Simulation summary

Within ωB97M-V/SMD//B3LYP-D4, the aqueous cleavage of the Ge-Si bond of GeH2-Si on an edge of a ten-atom cage cut from silicon and capped with H, as on a (100) face, with Si elsewhere (a cluster model of SiGe) by HF (3 further explicit waters, etchant at 1 mol/L, direct path with no adduct) (remark: this method missed its lab check; ωB97M-V's barriers for Ge and SiGe are far above those from measured etch rates) is found to have a gas-phase electronic part of the Gibbs energy barrier at 25 °C of 141.5 kJ/mol, a continuum solvation part of the Gibbs energy barrier at 25 °C of -14.0 kJ/mol, a zero-point part of the Gibbs energy barrier at 25 °C of -4.0 kJ/mol, a thermal enthalpy part of the Gibbs energy barrier at 25 °C of 1.2 kJ/mol and an entropic (-TΔS) part of the Gibbs energy barrier at 25 °C of 51.2 kJ/mol. Within ωB97M-V/SMD//B3LYP-D4, the Si–N scission of a water-solvated silicon nitride cluster (Si(NHSiH<sub>3</sub>)(OH)<sub>2</sub>-NHSiH<sub>3</sub>) by HF in combination with the H<sub>3</sub>O⁺ cation (3 more waters included explicitly, 1 mol dm⁻³ etchant with its components already associated, proceeds associatively) (remark: this method missed its lab check; rough, as its top isn't a saddle; ωB97M-V's Si-N barriers are far below those from measured etch rates) is found to have a gas-phase electronic part of the Gibbs energy barrier at 25 °C of 83.1 kJ/mol, a continuum solvation part of the Gibbs energy barrier at 25 °C of -30.3 kJ/mol, a zero-point part of the Gibbs energy barrier at 25 °C of -12.9 kJ/mol, a thermal enthalpy part of the Gibbs energy barrier at 25 °C of 0.8 kJ/mol and an entropic (-TΔS) part of the Gibbs energy barrier at 25 °C of -3.1 kJ/mol.